GGA-PBE gives the (001) surface of SiGe in Pmma (11.2 Å film, hydrogen-capped) a distance between the film's outermost nuclei other than H of 9.673 Å and a shortest distance between two atoms other than H of 2.388 Å.
GGA-PBEsol predicts that a Si(111) slab (15.7 Å layer with hydrogen surface passivation) has a distance between the film's outermost nuclei other than H of 13.27 Å and a shortest distance between two atoms other than H of 2.344 Å.
r2SCAN meta-GGA predicts that the (110) surface of GeSi3 in Cmcm (6.3 Å film, hydrogen-capped) has a distance between the film's outermost nuclei other than H of 3.876 Å and a shortest distance between two atoms other than H of 2.344 Å.
GGA-PBEsol gives the (110) surface of Ge3Si in C2/m (11.4 Å film, hydrogen-capped) a distance between the film's outermost nuclei other than H of 11.35 Å and a shortest distance between two atoms other than H of 2.350 Å.